Simulation summary

DFT (r2SCAN) gives AlAs:Mg (F-43m, N_Mg = 3.4×10²⁰ cm⁻³, 1.56% of Al sites) (neutral dopants on a regular lattice, r2SCAN cell of the dopant-free crystal, SOC off) (remark: the same calculation in HSE06 missed its lab check) an optical effective mass of the undoped host at the same hole concentration in the rigid-band approximation of 0.539 mₑ and an unscreened plasmon energy of the undoped host at matched hole density in the rigid-band approximation (RBA) of 0.935 eV.
LAK on r2SCAN geometries gives SiGe (F-43m) with V on 1.56% of the Ge sites (3.7×10²⁰ cm⁻³) (ordered alloy, periodic array of neutral dopants, at the undoped r2SCAN lattice, no spin-orbit coupling) (remark: the same calculation in HSE06 missed its lab check) an optical effective mass of the undoped host at the same hole concentration in the rigid-band approximation of 0.314 mₑ and an unscreened plasmon energy of the undoped host at matched hole density in the rigid-band approximation (RBA) of 1.27 eV.
LAK on r2SCAN geometries gives BP:Ge (F-43m, N_Ge = 6.7×10²⁰ cm⁻³, 1.56% of B sites) (neutral dopants on a regular lattice, r2SCAN cell of the dopant-free crystal, SOC off) (remark: the same calculation in HSE06 missed its lab check) an electron optical mass (pristine host, rigid-band model, same carrier concentration) of 0.378 mₑ and an unscreened plasmon energy of the undoped host at matched electron density in the rigid-band approximation (RBA) of 1.56 eV.
LAK on r2SCAN+rVV10 geometries predicts that 2H-MoTe2 (P63/mmc) with Nb on 2% of the Mo sites (2.6×10²⁰ cm⁻³) (bulk layered crystal, periodic array of neutral dopants, at the undoped r2SCAN+rVV10 lattice, no spin-orbit coupling) (remark: the same calculation in HSE06 missed its lab check) has an optical effective mass of the undoped host at the same hole concentration in the rigid-band approximation of 1.13 mₑ and an unscreened plasmon energy of the undoped host at matched hole density in the rigid-band approximation (RBA) of 0.562 eV.
HSE06 on r2SCAN geometries predicts that SiGe:Be (F-43m, [Be] = 1.5×10²¹ cm⁻³, 6.25% of the Ge sublattice) (ordered alloy phase, periodic dopants in the neutral charge state, undoped r2SCAN lattice vectors, spin-orbit effects omitted) (remark: this method missed its lab check) has an optical effective mass of the undoped host at the same hole concentration in the rigid-band approximation of 0.388 mₑ and an unscreened plasmon energy of the undoped host at matched hole density in the rigid-band approximation (RBA) of 3.23 eV.
DFT (r2SCAN) predicts that Si3Ge (P-4m2) with Bi on 1.04% of the Si sites (3.8×10²⁰ cm⁻³) (ordered alloy, periodic array of neutral dopants, site beside 2 Si and 2 Ge, at the undoped r2SCAN lattice, site symmetry mm2, no spin-orbit coupling) (remark: the same calculation in HSE06 missed its lab check; another form is close in energy, and other methods may prefer it) has an electron optical mass (pristine host, rigid-band model, same carrier concentration) of 0.432 mₑ and an unscreened plasmon energy of the undoped host at matched electron density in the rigid-band approximation (RBA) of 1.10 eV.